rhombohedral At4Rb3Tl (12-38) (R-3m) by r²SCAN+rVV10 -> specific surface energy 0.20 J m-2
tetragonal MgO6SbTa (P4_2nm) by r²SCAN+rVV10 -> calculated minimum direct band gap 3.07 eV
BaNiC (P4322) by r2SCAN meta-GGA -> volume per atom 23.4 Å^3/atom
CaBe3O4 (Pca21) by r2SCAN meta-GGA -> formation energy -2.95 eV atom⁻¹
monoclinic CsIO3 (0 0 1) (P2_1/m) by r2SCAN meta-GGA -> ionization potential 6.16 eV
trigonal Rh2RuTe6 (P-31m) by r²SCAN+rVV10 -> volume per atom 23.8 Å^3/atom
In2Ge3Sb2 (Pc) by r²SCAN+rVV10 -> formation energy with respect to competing phases 66 meV atom⁻¹, E_coh 3.34 eV atom⁻¹
BaAu2O2 (I41/amd), (100) surface by r2SCAN meta-GGA -> specific surface energy 0.64 J m-2